{"compound": "CH₃CHOH adsorbed on Ru(0001) already carrying 2.0 CH₂CHCHCH₂ adsorbates per square nanometre", "system": "1.02 nm² cell", "method": "r2SCAN+rVV10//rev-vdW-DF2", "remark": "the same calculation in rev-vdW-DF2 missed its lab check on clean surfaces", "formation energy (against CH4(g), H2O(g) and H2(g)) [eV]": 1.46, "change in adsorption energy from the clean surface (positive if weaker) [eV]": 0.22}
{"compound": "HCOO on MeCp-covered Ir(211) (MeCp coverage 1.6 nm⁻²)", "system": "1.82 nm² cell", "method": "r2SCAN+rVV10//rev-vdW-DF2", "remark": "the same calculation in rev-vdW-DF2 missed its lab check on clean surfaces", "formation energy (against H2O(g), CH4(g) and H2(g)) [eV]": 0.45}
{"compound": "CH₂ adsorbed on a (111) rhodium surface already carrying 1.9 ethylcyclopentadienyl ligands per square nanometer", "system": "1.57 nm² cell", "method": "optB88-vdW//rev-vdW-DF2", "remark": "the same calculation in rev-vdW-DF2 missed its lab check on clean surfaces", "formation energy (against CH4(g) and H2(g)) [eV]": 0.93}
{"compound": "NH₂ adsorbed on the Mo(321) surface precovered with 6.3 × 10^14 Br atoms/cm²", "system": "1.11 nm² cell", "method": "r2SCAN+rVV10//rev-vdW-DF2", "remark": "the same calculation in rev-vdW-DF2 missed its lab check on clean surfaces", "formation energy (against NH3(g) and H2(g)) [eV]": -1.30, "change in adsorption energy from the clean surface (positive if weaker) [eV]": 0.57}
{"compound": "substitutional N on an O site near the amorphous SiO₂/amorphous InGaZnO₄ interface", "system": "6.5 Å into the amorphous InGaZnO4 from interface 1, at a site bonded to 1 Ga + 1 In + 1 Zn, Fermi level at the VBM of amorphous InGaZnO4, against N2 molecules and O2 molecules", "method": "HSE06 hybrid DFT", "remark": "one site in one model; includes a wider rearrangement of the stack; its depth differs with its charge; not checked against measurements", "formation energy (charge +1) [eV]": 2.60}
{"compound": "substitutional Zn on an Al site near the amorphous Al₂O₃/amorphous InGaZn₄O₇ interface", "system": "1.9 Å into the amorphous Al2O3 from interface 2, at a site bonded to 5 O, Fermi level at the VBM of amorphous InGaZn4O7, against hcp Zn and fcc Al", "method": "r2SCAN meta-GGA", "remark": "one site in one model; not checked against measurements", "formation energy (charge +1) [eV]": 5.95}
{"compound": "atomic H adsorbed on Al-terminated θ-CuAl2(001) precovered with 1.1 iPr-amd per nm²", "system": "1.83 nm² cell, iPr-amd: N,N'-diisopropylacetamidinate", "method": "RPBE//rev-vdW-DF2", "remark": "the same calculation in rev-vdW-DF2 missed its lab check on clean surfaces", "formation energy (against H2(g)) [eV]": -0.07}
{"compound": "interstitial H near the interface of nitrided SiO2 on the polar faces of 4H-SiC", "system": "0.2 Å into the amorphous SiO2 from interface 2, the C face, (000-1), of 4H-SiC against nitrided SiO2, bonded to 1 N at charge +1, bonded to 1 C at charge -1, Fermi level at the VBM of 4H-SiC, against H2 molecules", "method": "HISS", "remark": "one site in one model; not checked against measurements", "formation energy (charge +1) [eV]": -1.94}
{"compound": "an O vacancy near the interface of ZrO2/SiO2 on Si(001)", "system": "3.7 Å into the amorphous ZrO2 from interface 3, the second interface of SiO2 with ZrO2, at a site bonded to 3 Zr, Fermi level at the VBM of Si, against O2 molecules", "method": "HISS", "remark": "one site in one model; not checked against measurements", "formation energy (charge +1) [eV]": 5.73, "formation energy (charge 0) [eV]": 6.47}
{"compound": "atomic H adsorbed on Al/Sc-terminated Al3Sc(111) precovered with 4.3 N(CH3)2 per nm²", "system": "1.16 nm² cell", "method": "rev-vdW-DF2", "remark": "this method missed its lab check on clean surfaces", "formation energy (against H2(g)) [eV]": -0.30, "change in adsorption energy from the clean surface (positive if weaker) [eV]": 0.13}
{"compound": "near-interface interstitial O atom in the HfO₂-on-GaN(0001) stack", "system": "3.5 Å into the amorphous HfO2 from interface 1, the Ga face, (0001), of GaN against HfO2, bonded to 3 Hf + 1 O at charge 0, bonded to 4 Hf at charge -2, Fermi level at the VBM of GaN, against O2 molecules", "method": "HSE06 hybrid DFT", "remark": "one site in one model; includes a wider rearrangement of the stack; not converged with the cell's size; not checked against measurements", "formation energy (charge 0) [eV]": 1.00, "formation energy (charge -2) [eV]": 2.36}
{"compound": "CHC(O)CHCC/RuAl(110) with mixed Al/Ru termination", "method": "RPBE//rev-vdW-DF2", "remark": "the same calculation in rev-vdW-DF2 missed its lab check", "formation energy (against CH4(g), H2O(g) and H2(g)) [eV]": 8.10}
{"compound": "interstitial O₂ in low-density a-InGaZnO₄ (4.75 g/cm³)", "system": "at a site beside a void where it rests at charge 0 as a triplet O2 molecule, with O bonded to Zn at 2.42 Å, and O bonded to no metal, Fermi level at the conduction band minimum, against O2 gas", "method": "r2SCAN meta-GGA", "remark": "a learned potential made the glass; not checked against measurements, and a related check on crystals missed; without dispersion; one site in one model", "formation energy (charge 0) [eV]": -0.20, "formation energy (charge -2) [eV]": -0.65}
{"compound": "SiH adsorbed on Si-terminated Mo₃Si(110) precovered with 8.9 C per nm²", "system": "1.35 nm² cell", "method": "optB88-vdW//rev-vdW-DF2", "remark": "the same calculation in rev-vdW-DF2 missed its lab check on clean surfaces; the surface itself rearranges; the layer rearranges into a higher form than its reference, and a lower one may exist; may include a further rebuilding of the surface", "formation energy (against SiH4(g) and H2(g)) [eV]": 0.08}